Simulation summary

According to ωB97M-V//PBE0-D3(BJ), the gas-phase reaction AlH(CH3)Cl → Al(CH2)Cl + H2 (remark: not checked against measurements) has a reaction enthalpy at 298 K of 305.1 kJ/mol.